Calculated properties

Compound & Space group & Theory & Result \\
\hline
KNb8O14 & Pbam & DFT-HSE06 & calculated band gap 0.21 eV \\
Li$_{3}$OsBr$_{8}$ & C222, No. 21 & r²SCAN+rVV10 & largest spin moment within a sphere 1.59 μB \\
K2VSe3 & P-1 & r²SCAN+rVV10 & electron density of states mass 4.8 m_e; effective density of conduction states at 300 K 2.7e+20 per cm³; distance to the next conduction band of its spin 0.02 eV; hole mass 8.6 m_e; hole density of states mass 8.8 m_e; effective density of valence states at 300 K 6.6e+20 per cm³ \\
Zr(Se$_{2}$O$_{5}$)(SeO$_{4}$) & Cc, No. 9 & r²SCAN shifted to the HSE06 gap & refractive index at 589 nm (at 4° from c) 1.84; refractive index at 589 nm (nearly perpendicular to the bc plane) 1.89; refractive index at 589 nm (along b) 1.89 \\
MgAuBi & F$\bar{4}$3m, No. 216 & r²SCAN+rVV10 & mean Bader charge (Mg) 1.60 e; mean Bader charge (Au) -1.49 e; mean Bader charge (Bi) -0.11 e \\
MnCoAlSi & Pmmm, No. 47 & DFT-r2SCAN & net magnetic moment 0.19 μB/atom \\
Mg$_{2}$IrSi & P6$_{3}$/mmc, No. 194 & DFT-r2SCAN & bulk modulus 117 GPa \\
ErNbO₄ & C2/c, no. 15 & DFT-r2SCAN & electron mass (at 9° from c) 1.2 m_e; electron mass (at 9° from the normal to the bc plane) 2.0 m_e; electron mass (along b) 5.7 m_e \\
C$_{19}$H$_{15}$N$_{3}$ & P$\bar{1}$, No. 2 & r²SCAN+rVV10 & hole mass (at 11° from [101]) 4.9 m_e; hole mass (at 26° from [01−1]) 14 m_e; hole mass (at 23° from [1−1−1]) 22 m_e \\
La$_{6}$Sb$_{3}$AsP$_{2}$ & C2/m, No. 12 & r²SCAN+rVV10 & elastic constant (C46) -10.0 GPa \\
NbCrB$_{4}$ & P6/mmm, No. 191 & DFT-r2SCAN & unscreened plasma energy of free electrons 3.85 eV; least unscreened plasma energy over polarisations 3.51 eV; plasmonic quality −ε1/ε2 at 633 nm 0.31; sunlight absorbed by an opaque piece 40 %; daylight through a 10 nm film 24 %; mean interband ε2 from 800 to 2500 nm 48 \\
Pd$_{2}$InSn & Imma, No. 74 & DFT-r2SCAN & absorption of a small sphere in water (400 to 700 nm) 15 μm²/μm³; absorption of a small sphere in water (700 to 1350 nm) 5.3 μm²/μm³ \\
Ca$_{2}$Mg$_{3}$In$_{2}$ & C2/m, No. 12 & DFT-r2SCAN & formation energy -0.30 eV/atom \\
Ba$_{3}$Ga$_{2}$ & Cmmm, No. 65 & DFT-r2SCAN & bulk modulus 18 GPa \\
Mg3MnO4 & Pm-3m & r²SCAN+U & mean electron effective mass 0.35 m_e \\
YFe$_{5}$Al & Pnma, No. 62 & DFT-r2SCAN & field gradient Vzz (Y) 1.81 ×10²¹ V/m²; field gradient's asymmetry (Y) 0.71; field gradient Vzz (Al) 0.91 ×10²¹ V/m²; field gradient's asymmetry (Al) 0.85; quadrupole coupling size (Al) 3.21 MHz; highest NQR line (Al) 0.870 MHz \\
CaAg$_{2}$MgF$_{6}$ & P2$_{1}$/c, No. 14 & DFT-HSE06 & calculated band gap 4.29 eV \\
Rb$_{2}$CaMnF$_{6}$ & Fm$\bar{3}$m, No. 225 & DFT-HSE06 & calculated least direct gap 5.41 eV \\
Cs$_{3}$BeF$_{5}$ & I4/mcm, No. 140 & DFT-r2SCAN & bulk modulus 28 GPa \\
Ac$_{4}$N$_{2}$Te$_{2}$S & C2/m, No. 12 & r²SCAN+rVV10 & formation energy -1.97 eV/atom \\
ScV$_{6}$Sn$_{4}$ & R$\bar{3}$m, No. 166 & DFT-r2SCAN & field gradient Vzz (Sc) -2.42 ×10²¹ V/m²; field gradient's asymmetry (Sc) 0.02; quadrupole coupling size (Sc) 12.9 MHz; highest NQR line (Sc) 2.76 MHz; field gradient Vzz (V) -4.85 ×10²¹ V/m²; field gradient's asymmetry (V) 0.20 \\
Hf$_{3}$NiAl$_{2}$N & Fd$\bar{3}$m, No. 227 & DFT-r2SCAN & calculated band gap with spin-orbit coupling 0.00 eV \\
ZrNi$_{5}$ & P6/mmm, No. 191 & DFT-r2SCAN & width of hyperbolic range 0.00 eV; mean interband ε2 from 800 to 2500 nm 59 \\
Hf2Cr3Fe & C2/m & DFT-r2SCAN & mean field temperature 1380 K; Curie Weiss temperature -1480 K \\